Simulation summary

Compound, Method, Remark, Migration barrier of the interstitial O (along [-111]) [eV], Migration barrier of the interstitial O (along [2-57]) [eV]
O diffusion along the Σ13 (431)[-111] symmetric tilt grain boundary in bcc W, RPBE, the same calculation in r2SCAN missed its lab check, 0.76, 1.56